Within DFT (r2SCAN), the Ti_Cu-B_i pair in cubic copper (Cu) in Fm-3m, No. 225 (108-site supercell, pair separation 2.59 Å, 3 common host neighbors, B coordinated by 6 Cu) is found to have an excess relaxation volume of the pair over the two separated defects combined of 0.0 Å³, a maximum host-atom displacement of 0.34 angstrom, a net Bader charge of titanium of 1.43 e, a minimum Ti-Cu distance of 2.60 angstrom, an offset Δr(Ti) from the lattice site of 0.16 angstrom and a net Bader charge of boron of -0.35 e.
Within DFT (r2SCAN), Mn on one Al site paired with F displaced from the center of a second, vacant Al site in cubic aluminium (Al) in Fm-3m, No. 225 (108-site cell, d_pair = 3.51 Å, site-to-site distance 4.88 Å, 2 host neighbors in common, CN(F–Al) = 3) is found to have an excess relaxation volume of the pair over the two separated defects combined of 0.3 Å³, a maximum host-atom displacement of 0.16 angstrom, a net Bader charge of manganese of -0.37 e, a minimum Mn-Al distance of 2.76 angstrom, an offset Δr(Mn) from the lattice site of 0.02 angstrom and a net Bader charge of fluorine of -1.05 e.
The substitutional Ti-Ti pair on Mo sites in cubic molybdenum (Mo) in Im-3m, No. 229 (108-site supercell, 2.79 Å apart, on lattice sites 2.73 Å apart, sharing no host neighbours) was studied in DFT (r2SCAN), where its excess relaxation volume of the pair over the two separated defects combined equals 0.2 Å³, its maximum host-atom displacement equals 0.02 angstrom, its net Bader charge of titanium equals 1.16 e, its minimum Ti-Mo distance equals 2.72 angstrom and its offset Δr(Ti) from the lattice site equals 0.03 angstrom.
The H_i-O_Ir defect pair (O off-center) in cubic iridium (Ir) in Fm-3m, No. 225 (108-site cell, pair separation 2.38 Å, no common host neighbours, H with 3 and O with 3 Ir neighbours) was studied in DFT (r2SCAN), where its excess relaxation volume of the pair over the two separated defects combined equals -0.7 Å³, its maximum host-atom displacement equals 0.11 angstrom, its net Bader charge of hydrogen equals -0.04 e, its minimum H-Ir distance equals 1.84 angstrom, its net Bader charge of oxygen equals -0.80 e and its minimum O-Ir distance equals 2.00 angstrom.